[optB88-vdW//rev-vdW-DF2] splitting of surface-bound Mo(NH₃)Cl into surface-bound Mo(NH₂)Cl and one hydrogen adatom on the (001) face of beta-Mo₂N terminated by molybdenum and nitrogen (remark: this method puts whole depositions too far uphill; the program warned about an electronic state): energy change of the surface reaction, each species adsorbed on its own = -1.05 eV
[r²SCAN+rVV10] amorphous TiO2 with 4.1 OH per nm², reaction [C2H5O]* + Ru(tmm)(CO)3 → [C2H5O]Ru(tmm)(CO)2* + CO (Ru(tmm)(CO)3 = tricarbonyl(trimethylenemethane)ruthenium) at a full inhibitor layer of ethanol (bound by EtOH + OH* → C2H5O* + H2O; 4.1 per nm²), 1.46 nm² cell (remark: not checked against measurements; one patch of a glass that a learned potential made; the separated products may be too high): overall energy change of reaction from isolated reactants to isolated products = 0.81 eV
[rev-vdW-DF2] the reaction CH3C(CH)O* → CH3C(C)O* + H* on Ni(111) (remark: not checked against measurements): energy change of the surface reaction, each species adsorbed on its own = -0.01 eV
[r²SCAN+rVV10//rev-vdW-DF2] the reaction Si2* → 2 Si* on Al-terminated RuAl(100) (remark: not checked against measurements): energy change of the surface reaction, each species adsorbed on its own = 0.28 eV
[r²SCAN+rVV10//rev-vdW-DF2] reaction Co(CH3NC(CH3)NCH2)(Me-amd)* → Co(Me-amd)* + CH3NC(CH3)NCH2* on Al/Co-terminated CoAl(110), Me-amd: N,N'-dimethylacetamidinate (remark: this method puts whole depositions too far uphill; the energy of spin polarization is rev-vdW-DF2's; the slab's lower magnetic state isn't used): energy change of the surface reaction, each species adsorbed on its own = -0.18 eV
[r²SCAN+rVV10] a-SiO₂ with an OH site density of 4.1 sites/nm², reaction O-H* + HfCl4 → O-HfCl3* + HCl at a full inhibitor layer of trimethoxy(propyl)silane (bound by Si(nPr)(OMe)3 + H* → SiC5H13O2* + CH4O; 2.8 per nm²), less one molecule per cell,, 1.45 nm² supercell (remark: not checked against measurements; one patch of a glass that a learned potential made; the separated products may be too high; the slab has a lower form): overall energy change of reaction from isolated reactants to isolated products = -0.79 eV
[rev-vdW-DF2//r²SCAN+rVV10] a-InGaZnO₄ with an OH site density of 6.9 sites/nm², reaction Mo(CO)6 → Mo(CO)5* + CO, 1.16 nm² supercell (remark: not checked against measurements; one patch of a glass that a learned potential made; the slab has a lower form): ΔE_rxn (separated reactants → adsorbed products) = 0.14 eV, overall energy change of reaction from isolated reactants to isolated products = 0.28 eV, desorption energy of the gaseous by-product = 0.14 eV
[rev-vdW-DF2//r²SCAN+rVV10] non-crystalline Si₃N₄ with 4.3 surface NH₂ and 4.3 surface NH per square nanometer, reaction [C5H7O2]* + Hf(NO3)4 → NO3* + [C5H7O2]Hf(NO3)3 at a full inhibitor layer of acetylacetone (enol) (bound by Hacac + NH2* → C5H7O2* + NH3; 3.4 per nm²), less one molecule per cell,, 1.16 nm² supercell (remark: not checked against measurements; its edge-sharing tetrahedra may be unusually reactive; one patch of a glass that a learned potential made; the slab has a lower form): ΔE_rxn (separated reactants → adsorbed products) = -1.37 eV
[r²SCAN+rVV10//rev-vdW-DF2] the reaction CH3CH2CHCH* → CH3CHCHCH* + H* on Si-terminated PtSi(011) (axes b < a < c) (remark: not checked against measurements): energy change of the surface reaction, each species adsorbed on its own = -0.91 eV
[RPBE//rev-vdW-DF2] elementary step CH₃C(O)CHC(CH)O* + * → CH₃C(O)CHC(C)O* + H* on CoSi₂(111) with Si termination (remark: not checked against measurements; the surface itself rearranges): energy change of the surface reaction, each species adsorbed on its own = 0.15 eV
[r²SCAN+rVV10//rev-vdW-DF2] CFO(ads) → CF(ads) + O(ads) on the Rh(111) surface (remark: not checked against measurements; the slab's lower magnetic state isn't used): energy change of the surface reaction, each species adsorbed on its own = -0.32 eV
[r²SCAN+rVV10] H-covered Si(001)-(2×1) with unrebonded SB step edges, apart from the reacting sites, reaction GeH3* + H* → GeH2* + H2(g) (elimination from an adsorbed fragment; the group's H leaves with the other site's H) at two neighbouring atoms of a step's edge (Si-GeH3 and Si-H), 4.73 nm² surface cell (remark: not checked against measurements): energy change of reaction to the separated products at the most favorable site identified = 1.01 eV
[RPBE//rev-vdW-DF2] bond scission of adsorbed SiH₃CH₃ that gives CH₃* and SiH₃* on Si-terminated C54-type TiSi₂(111) (remark: not checked against measurements): energy change of the surface reaction, each species adsorbed on its own = 0.16 eV
[r²SCAN+rVV10] otherwise clean Si(001)-2×1 with one Ga atom occupying the closest equivalent top site that is not bonded to the site, reaction H* + H* → H2(g) (recombinative desorption) at the two atoms of one dimer (Si-H and Si-H), 2.36 nm² surface cell (remark: not checked against measurements): energy of reaction to the separated products = 2.10 eV, surface reaction energy excluding product desorption = 2.05 eV, desorption energy of the gaseous product = 0.05 eV
[r²SCAN on r²SCAN+rVV10 geometries] fluorosilicate glass (SiOF) with 7 atomic percent fluorine (model composition Si₃₆F₈O₆₈), reaction Si-O + HF → Si-F + H-O of one molecule with one Si-O bond, one reaction site chosen for its low-lying saddle point, scissile bond 1.62 Å, target Si with a first shell of 1 F and 3 O, leaving O shared by 2 Si at an angle of 122° (remark: the same calculation in r2SCAN+rVV10 missed its lab check on reaction energies; the glass is a bond-switching model; the attacked bond doesn't fully break): energy of reaction from the separated gas molecule and glass, negative when energetically favored = -0.06 eV
[rev-vdW-DF2] (CH₃)₃CN* → CH₃C(CH₂)(CH₃)N* + H* on Mo(110) precovered with 7.1 Cl/nm², surface cell area 1.12 nm² (remark: not checked against measurements; the layer rearranges into a higher form than its reference, and a lower one may exist): energy change of the surface reaction, each species adsorbed on its own = 0.53 eV
[optB88-vdW//rev-vdW-DF2] CH₂CHC(ads) → CHCHC(ads) + H(ads) on the Ru(101̄5) surface (remark: not checked against measurements): energy change of the surface reaction, each species adsorbed on its own = -0.28 eV
[rev-vdW-DF2 on r²SCAN+rVV10 geometries] hydrogenated amorphous SiCN with 39 atomic percent hydrogen (simulated as Si₃₆N₂₂C₂₈H₅₄), reaction Si-CH3 + NH3 → Si-NH2 + CH4 of one molecule with one Si-CH3 bond, single site chosen for a low-energy product: bond length 1.85 Å, Si under attack with 2 N and 2 C neighbors, departing C with 3 H and 1 Si neighbors and angles to the bond of 108°, 110° and 114° (remark: the same calculation in r2SCAN+rVV10 missed its lab check on reaction energies; the glass is a bond-switching model): E_products − E_reactants (free molecule and empty glass as reactants, byproduct removed to the gas phase) = -0.94 eV
[rev-vdW-DF2] CHCHCCHO(ads) → CHCHCCO(ads) + H(ads) on the Ir(111) surface (remark: not checked against measurements): energy change of the surface reaction, each species adsorbed on its own = -0.08 eV
[HSE06-D3(BJ)//r²SCAN+rVV10] a-HfO₂ with an OH site density of 6.7 sites/nm², reaction BuNH2 → C4H10N* + H* (by N-H scission; BuNH2 = butylamine), 1.19 nm² supercell (remark: not checked against measurements; one patch of a glass that a learned potential made): ΔE_rxn (separated reactants → adsorbed products) = -0.39 eV
[optB88-vdW//rev-vdW-DF2] reaction Al(N(CH3)2)* + H* → Al* + HN(CH3)2* on Al-terminated Al3Ta(110) (remark: this method puts whole depositions too far uphill): energy change of the surface reaction, each species adsorbed on its own = -0.27 eV
[rev-vdW-DF2] elementary step C₂H₅* + * → CH₃* + CH₂* on Co(0001) (remark: not checked against measurements): energy change of the surface reaction, each species adsorbed on its own = 0.04 eV
[rev-vdW-DF2//r²SCAN+rVV10] clean W(110), reaction Hf(NMe2)4 → C8H23HfN4* + H* (by C-H scission; Hf(NMe2)4 = tetrakis(dimethylamido)hafnium) at a full inhibitor layer of ethanol (bound by EtOH → C2H5O* + ½ H2; 6.7 per nm²), 1.48 nm² supercell (remark: not checked against measurements; a product has no bond to the surface, and might desorb; its electronic state is in doubt; the inhibitors move aside, over an unknown barrier): ΔE_rxn (separated reactants → adsorbed products) = 0.55 eV
[r²SCAN+rVV10//rev-vdW-DF2] *RhCl₃ + *AlI₂ → *AlClI₂ + *RhCl₂ on the mixed Al/Rh-terminated RhAl(110) surface (remark: this method puts whole depositions too far uphill; a pose with a barely broken bond is lower): energy change of the surface reaction, each species adsorbed on its own = -0.86 eV